Calculated properties

LaAu2AlSi (P4/nmm, no. 129) | DFT (r2SCAN) | nearest-neighbour bond length d(Au–Si): 2.47 Å | nearest-neighbour bond length d(Au–Al): 2.60 Å | nearest-neighbour bond length d(La–Si): 3.28 Å
MgCuAl3 (P21/m, no. 11) | DFT (r2SCAN) | nearest-neighbour bond length d(Cu–Al): 2.52 Å | nearest-neighbour bond length d(Mg–Cu): 2.77 Å
Ti2Ta3Ru (P63/mmc) | DFT (r2SCAN) | nearest-neighbour bond length d(Ta–Ru): 2.60 Å | nearest-neighbour bond length d(Ti–Ta): 2.99 Å
CaY2ScSe4 (P2/m, no. 10) | DFT (r2SCAN) | nearest-neighbour bond length d(Sc–Se): 2.80 Å | nearest-neighbour bond length d(Ca–Se): 2.86 Å | nearest-neighbour bond length d(Y–Se): 2.86 Å
NaOsF6 (Fm-3m, no. 225) | DFT (r2SCAN) | nearest-neighbour bond length d(Os–F): 1.89 Å | nearest-neighbour bond length d(Na–F): 2.27 Å
Y4PtS3 (Cmmm, no. 65) | DFT (r2SCAN) | nearest-neighbour bond length d(Y–Pt): 2.77 Å | nearest-neighbour bond length d(Y–S): 2.80 Å
Ba2AuInTe5 (Cmc21, no. 36) | r2SCAN+rVV10 | nearest-neighbour bond length d(In–Te): 2.78 Å | nearest-neighbour bond length d(Au–Te): 2.84 Å | Te–Te nearest-neighbor distance: 2.98 Å | nearest-neighbour bond length d(Ba–Te): 3.45 Å
RhCuAg (P4/nmm, no. 129) | DFT (r2SCAN) | nearest-neighbour bond length d(Rh–Cu): 2.62 Å | nearest-neighbour bond length d(Cu–Ag): 2.71 Å
Ti6PdC4 (Cmcm, no. 63) | DFT (r2SCAN) | nearest-neighbour bond length d(Ti–C): 2.07 Å | nearest-neighbour bond length d(Ti–Pd): 2.50 Å
AgCuNi2F8 (Cmmm, no. 65) | r2SCAN+U | nearest-neighbour bond length d(Cu–F): 1.92 Å | nearest-neighbour bond length d(Ni–F): 1.98 Å | nearest-neighbour bond length d(Ag–F): 2.17 Å
SrIrGe2 (Cmcm, no. 63) | DFT (r2SCAN) | nearest-neighbour bond length d(Ir–Ge): 2.55 Å | nearest-neighbour bond length d(Sr–Ir): 3.19 Å
Ca5AsN5 (Pbcm, no. 57) | DFT (r2SCAN) | nearest-neighbour bond length d(As–N): 1.81 Å | nearest-neighbour bond length d(Ca–N): 2.35 Å
Rb2LiBaCl5 (Cmc21) | r2SCAN+rVV10 | nearest-neighbour bond length d(Li–Cl): 2.39 Å | nearest-neighbour bond length d(Ba–Cl): 3.06 Å | nearest-neighbour bond length d(Rb–Cl): 3.21 Å
Y2Ni4CuGa3 (P-4m2, no. 115) | DFT (r2SCAN) | nearest-neighbour bond length d(Ni–Ga): 2.38 Å | nearest-neighbour bond length d(Ni–Cu): 2.42 Å | nearest-neighbour bond length d(Y–Ni): 2.93 Å
NaPb2Cl5 (Cmcm, no. 63) | r2SCAN+rVV10 | nearest-neighbour bond length d(Na–Cl): 2.76 Å | nearest-neighbour bond length d(Pb–Cl): 2.76 Å
RbLiNpBr6 (P-31c) | r2SCAN+rVV10 | nearest-neighbour bond length d(Li–Br): 2.74 Å | nearest-neighbour bond length d(Np–Br): 2.77 Å | nearest-neighbour bond length d(Rb–Br): 3.36 Å
Rb3AuPb4 (Pmmn, no. 59) | DFT (r2SCAN) | nearest-neighbour bond length d(Au–Pb): 2.92 Å | nearest-neighbour bond length d(Rb–Au): 3.49 Å
PaI3Cl (C2/m, no. 12) | r2SCAN+rVV10 | nearest-neighbour bond length d(Pa–Cl): 2.75 Å | nearest-neighbour bond length d(Pa–I): 2.93 Å
Gd4C2Cl3 (Pnma, no. 62) | DFT (r2SCAN) | nearest-neighbour bond length d(Gd–C): 2.42 Å | nearest-neighbour bond length d(Gd–Cl): 2.68 Å
NaTcF5 (C2/c) | DFT (r2SCAN) | nearest-neighbour bond length d(Tc–F): 1.91 Å | nearest-neighbour bond length d(Na–F): 2.21 Å
K3Mg2PaS6 (C2/m, no. 12) | DFT (r2SCAN) | nearest-neighbour bond length d(Pa–S): 2.66 Å | nearest-neighbour bond length d(Mg–S): 2.67 Å | nearest-neighbour bond length d(K–S): 3.15 Å
K3YPu2Te6 (C2/m, no. 12) | r2SCAN+rVV10 | nearest-neighbour bond length d(Y–Te): 3.10 Å | nearest-neighbour bond length d(Pu–Te): 3.15 Å | nearest-neighbour bond length d(K–Te): 3.48 Å
RbNdW2O8 (C2/c) | DFT (r2SCAN) | nearest-neighbour bond length d(W–O): 1.77 Å | nearest-neighbour bond length d(Nd–O): 2.38 Å | nearest-neighbour bond length d(Rb–O): 2.92 Å
Cs2TaNiSe4 (C2/c, no. 15) | r2SCAN+rVV10 | nearest-neighbour bond length d(Ni–Se): 2.39 Å | nearest-neighbour bond length d(Ta–Se): 2.41 Å | nearest-neighbour bond length d(Cs–Se): 3.66 Å